Computed values

Compound & Space group & System & Theory & HSE06 absorption coefficient at 1310 nm [per μm] & ε$_{∞}$ (HSE06-IPA) \\
\hline
Mg2Ga2Te2S3 & P-3m1 & wavelength: 1310 & HSE06 with independent particles & 0 & 6.27 \\